Cu26Rh (Fm-3m) | r2SCAN | volume 11.6 Å³/atom
Si31Bi (I-43m) | r2SCAN | shear modulus 52 GPa | Young's modulus 131 GPa
GaBaSiH (P3m1), (0001) surface | r2SCAN+rVV10 (remark: may be polar) | surface energy 0.91 J/m2
Y2AsSe (P4/mmm) | r2SCAN+rVV10 | magnetic moment 0.00 μB/atom
RuSi31 (I-43m) | r2SCAN | magnetic moment 0.00 μB/atom
ZnCu2Hf (Fm-3m), (331) surface | r2SCAN+rVV10 | surface energy 2.24 J/m2
AlYCl (P-3m1) | r2SCAN+rVV10 | volume 24.9 Å³/atom
CuCa15S16 (I4/mmm) | HSE06 | magnetic moment 0.00 μB/atom
Sn2RhLa (Cmcm), (001) surface | r2SCAN+rVV10 | work function 4.07 eV
AuSc2 (Pnma), (012) surface | LDA | work function 3.61 eV
RhLaGe2 (Cmcm), (130) surface | r2SCAN+rVV10 | surface energy 1.51 J/m2
Sn3Li (I4/mmm) | r2SCAN+rVV10 | shear modulus 9 GPa | Young's modulus 26 GPa
Zn16AsS15 (I-43m) | r2SCAN | magnetic moment 0.00 μB/atom
OsMo2B2 (Pnnm), (110) surface | r2SCAN+rVV10 | surface energy 3.38 J/m2
AlZrAu2 (Fm-3m) | r2SCAN+rVV10 | formation energy -0.57 eV/atom
PdCa15S16 (Im-3m) | r2SCAN | volume 22.7 Å³/atom
β-Ga2O3 (C2/m), C_Ga defect | a hydrogen-like model (on r2SCAN's band mass) (remark: a hydrogen-like estimate) | defect's donor level, below the conduction-band bottom 0.03 eV | defect's deepest level, from the nearer band edge 0.03 eV
inverse perovskite PbBa3O | HSE06 | band gap by HSE06 0.00 eV
RuB2 (Pmmn), (110) surface | r2SCAN+rVV10 | work function 5.39 eV
Al2RhLi (Fm-3m), (110) surface | r2SCAN+rVV10 | work function 4.19 eV
Zn16OS15 (I-43m) | r2SCAN | bulk modulus 81 GPa
In3Sc (I4/mmm) | r2SCAN+rVV10 | density 7.16 g/cm³ | energy above competing phases 35 meV/atom | cohesive energy 3.42 eV/atom | states at Fermi level 0.52 per eV per atom
Ga27As26S (F-43m) | r2SCANh | volume 22.8 Å³/atom
Ga15BN16 (P3m1) | r2SCANh | formation energy -0.65 eV/atom